* ordered Sn₀.₅Ge₀.₅Sb₂Te₄ (Pm), ultrathin sheet, number of layers: 1: rVV10 mean nearest-neighbour distance 3.021 Å, thickness excluding van der Waals radii 11.51 Å, lattice parameter along the a axis 4.342 Å, b lattice parameter 7.526 Å
* scandium nickel borocarbide, (100) slab, approximately 8 Å thick, indexed in the ordered unit cell, with Co on the outermost Ni sites: PBEsol mean nearest-neighbour distance 1.795 Å, thickness excluding van der Waals radii 6.750 Å, distance from a substituent to the closest unsubstituted atom of the slab 1.992 Å
* CsRbTlBi(0 1 0) surface (Imm2), 9.4 Å thick film: r2SCAN mean nearest-neighbour distance 3.409 Å, z_max − z_min of the slab's atomic positions 7.371 Å, closest atom–atom distance 3.041 Å
* CoNiCu4 (P3m1), (11-20) surface, 7.5 Å film: PBEsol mean nearest-neighbour distance 2.404 Å, z_max − z_min of the slab's atomic positions 6.187 Å, closest atom–atom distance 2.285 Å
* CaLaS₂(1 1 0) surface (P4/mmm), 17.2 Å thick film: r2SCAN mean nearest-neighbour distance 2.850 Å, z_max − z_min of the slab's atomic positions 14.76 Å, closest atom–atom distance 2.770 Å
* NiZn₁₃(1 0 0) surface (C2/m), 10.4 Å thick film: r2SCAN mean nearest-neighbour distance 2.523 Å, z_max − z_min of the slab's atomic positions 9.365 Å, closest atom–atom distance 2.498 Å
* Hf2ZrNbN4 (P-6m2), (11-20) surface, 7.7 Å film: r2SCAN mean nearest-neighbour distance 2.139 Å, z_max − z_min of the slab's atomic positions 6.312 Å, closest atom–atom distance 1.999 Å
* Ag₃Sn, (100) slab, ~9 Å thick ({11-20} of the parent hexagonal lattice), outermost Ag replaced by Pd: PBEsol mean nearest-neighbour distance 2.691 Å, thickness excluding van der Waals radii 7.603 Å, distance from a substituent to the closest unsubstituted atom of the slab 2.513 Å
* Y₂ZrAs₃(1 1 0) surface (I4/mmm), 11.2 Å thick film: r2SCAN mean nearest-neighbour distance 2.758 Å, z_max − z_min of the slab's atomic positions 8.868 Å, closest atom–atom distance 2.594 Å
* V₅Cr₄Ni(1 0 1) surface (P4/mmm), 5.7 Å thick film: r2SCAN mean nearest-neighbour distance 2.312 Å, z_max − z_min of the slab's atomic positions 4.768 Å, closest atom–atom distance 2.242 Å
* NaAuI₃(1 0 0) surface (C2/m), 11.0 Å thick film: r2SCAN mean nearest-neighbour distance 2.741 Å, z_max − z_min of the slab's atomic positions 11.00 Å, closest atom–atom distance 2.606 Å
* Cs₂Cd₂OSe₂(0 1 0) surface (C2/m), 10.8 Å thick film: HSE06 mean nearest-neighbour distance 2.506 Å, z_max − z_min of the slab's atomic positions 9.160 Å, closest atom–atom distance 2.036 Å
* La₂Ni₂In(1 0 0) surface (P4/mbm), 3.8 Å thick film: r2SCAN mean nearest-neighbour distance 2.518 Å, z_max − z_min of the slab's atomic positions 3.025 Å, closest atom–atom distance 2.444 Å
* Ta₃B₂, (101) slab, thickness ≈ 9 Å, V substituted for the outermost Ta: PBEsol mean nearest-neighbour distance 2.164 Å, thickness excluding van der Waals radii 7.609 Å, distance from a substituent to the closest unsubstituted atom of the slab 2.184 Å
* PdZn₅(0 1 0) surface (Amm2), 5.6 Å thick film: r2SCAN mean nearest-neighbour distance 2.514 Å, z_max − z_min of the slab's atomic positions 6.202 Å, closest atom–atom distance 2.491 Å
* Sc4PdNi3 (R-3m), (10-10) surface, 3.9 Å film: r2SCAN mean nearest-neighbour distance 2.477 Å, z_max − z_min of the slab's atomic positions 3.042 Å, closest atom–atom distance 2.256 Å
* VRh, (001) slab, approximately 13 Å thick, indexed in the ordered unit cell, with Pd on the outermost Rh sites: PBEsol mean nearest-neighbour distance 2.517 Å, thickness excluding van der Waals radii 10.91 Å, distance from a substituent to the closest unsubstituted atom of the slab 2.594 Å
* diyttrium carbide, (101̄1) slab, thickness ≈ 9 Å, Lu substituted for the outermost Y: PBEsol mean nearest-neighbour distance 2.355 Å, thickness excluding van der Waals radii 7.250 Å, distance from a substituent to the closest unsubstituted atom of the slab 2.283 Å
* NaAuC₂(1 1 0) surface (P4/mmm), 7.9 Å thick film: HSE06 mean nearest-neighbour distance 1.790 Å, z_max − z_min of the slab's atomic positions 5.469 Å, closest atom–atom distance 1.234 Å
* AuCrTe2 (R-3m), (10-10) surface, 3.4 Å film: PBEsol mean nearest-neighbour distance 2.566 Å, z_max − z_min of the slab's atomic positions 3.715 Å, closest atom–atom distance 2.548 Å
* Sc4TiAs5, (100) film, about 8 Å thick ({310} on the underlying cubic axes), with Hf for the outermost Sc: PBEsol mean nearest-neighbour distance 2.566 Å, thickness excluding van der Waals radii 8.016 Å, distance from a substituent to the closest unsubstituted atom of the slab 2.510 Å
* BaMg₂AuSi(1 0 0) surface (I4mm), 9.1 Å thick film: r2SCAN mean nearest-neighbour distance 2.773 Å, z_max − z_min of the slab's atomic positions 6.883 Å, closest atom–atom distance 2.472 Å
* Cu₃Sn(0001) surface (P6₃/mmc), 4.2 Å thick film: r2SCAN mean nearest-neighbour distance 2.587 Å, z_max − z_min of the slab's atomic positions 2.475 Å, closest atom–atom distance 2.525 Å
* Mo2Zn (P-3m1), (10-10) surface, 19.1 Å film: r2SCAN mean nearest-neighbour distance 2.579 Å, z_max − z_min of the slab's atomic positions 17.46 Å, closest atom–atom distance 2.409 Å
* ordered TiTa₀.₅Nb₀.₅N₂(1 0 0) surface (I4/mmm), 4.3 Å thick film: r2SCAN mean nearest-neighbour distance 2.105 Å, z_max − z_min of the slab's atomic positions 2.542 Å, closest atom–atom distance 2.076 Å
* Ag3Te (Pm-3m), (111) surface, 9.8 Å film: r2SCAN mean nearest-neighbour distance 2.919 Å, z_max − z_min of the slab's atomic positions 8.052 Å, closest atom–atom distance 2.842 Å
* TaCuGe(0 0 1) surface (Pnma), 11.1 Å thick film: r2SCAN mean nearest-neighbour distance 2.490 Å, z_max − z_min of the slab's atomic positions 9.839 Å, closest atom–atom distance 2.379 Å
* Cs₂MgCl₄(1 0 0) surface (I4/mmm), 5.1 Å thick film: HSE06 mean nearest-neighbour distance 2.721 Å, z_max − z_min of the slab's atomic positions 3.964 Å, closest atom–atom distance 2.407 Å
* Ti₅MoZn₄(1 1 0) surface (P4/mmm), 6.7 Å thick film: r2SCAN mean nearest-neighbour distance 2.665 Å, z_max − z_min of the slab's atomic positions 4.614 Å, closest atom–atom distance 2.615 Å
* ZrCoGe(0 0 1) surface (P4/nmm), 12.8 Å thick film: r2SCAN mean nearest-neighbour distance 2.519 Å, z_max − z_min of the slab's atomic positions 10.18 Å, closest atom–atom distance 2.418 Å
* Au₃Ag₂(1 1 0) surface (P4/m), 13.5 Å thick film: r2SCAN mean nearest-neighbour distance 2.832 Å, z_max − z_min of the slab's atomic positions 12.59 Å, closest atom–atom distance 2.771 Å
* Y2Ti2O5S2 (I4/mmm), (101) surface, 11.1 Å film: HSE06 mean nearest-neighbour distance 2.107 Å, z_max − z_min of the slab's atomic positions 10.09 Å, closest atom–atom distance 1.780 Å